Computed values

crystal  symmetry  system  method  remark  result  measured
NiO  No. 225  -  HSE06 hybrid DFT  not the ground state; doubtful  net magnetic moment 1.0 μB per atom  -
NiPdSi2  No. 31  -  DFT (PBEsol)  -  density of states within about 0.2 eV of the Fermi level 0.291 states/eV per atom  -
CuPt-ordered In0.5Al0.5P  -  -  DFT (PBE)  -  volume 24 Å³ per atom  -
TiSiO4  P-6m2  +3% uniaxial strain along [1-100]  DFT-LDA  -  lattice constant a 5.657 Å; lattice constant c 8.933 Å; density 1.921 g/cm³; mean distance to the nearest neighbour 1.655 Å; shortest distance from Ti to its first shell of neighbours 1.784 Å; longest distance from Ti to its first shell of neighbours 1.802 Å  -
Au2CrF7Mg  No. 74  -  PBE+U  -  largest spin moment on one atom 2.910 μB  -
Cu3In2PdSn2  No. 6  -  DFT (PBE)  -  formation energy 0.0 eV per atom  -
CMoSi  No. 107  -  DFT (PBEsol)  -  volume 11 Å³ per atom  -
GeNiSiTa  No. 31  on the lattice of HfNiGeSi  DFT (PBEsol)  -  density of states within about 0.2 eV of the Fermi level 0.632 states/eV per atom  -
ordered NbSe1.5Te0.5  No. 164  P-3m1 order with 20% unlike pairs  DFT (PBE)  -  density of states within about 0.4 eV of the Fermi level 0.734 states/eV per atom  -
ordered Ga0.5In1.5O3  No. 8  -  DFT (PBEsol)  -  volume 13 Å³ per atom  -
FeO6Pb2Ta  No. 25  +1% biaxial strain in the (010) plane  DFT (PBE)  not the ground state  net magnetic moment 0.5 μB per atom  -
SnSiO4  P2  -  MACE-MPA-0 (machine-learned potential)  without LO-TO splitting  highest zone-center phonon frequency 1002 cm⁻¹  -
orthorhombic SbZn  -  -  DFT (PBEsol)  doubtful: the gap is so narrow that the bands may be crossed or inverted  computed band gap 0.0 eV  band gap 0.56 eV
ordered PbGe0.5Sn0.5  No. 156  at 2 GPa  DFT (PBE)  -  volume 35 Å³ per atom  -
Cu2CoSn  Fm-3m  -  rSCAN  not the ground state  net magnetic moment 0.4 μB per atom  -
Hf2N  P42/mnm  +3.6% biaxial strain in the (001) plane  DFT (PBEsol)  -  density of states within about 0.2 eV of the Fermi level 0.437 states/eV per atom; energy relative to the unstrained cell 49.34 meV/atom; mean in-plane stress, positive in tension 13.59 GPa  -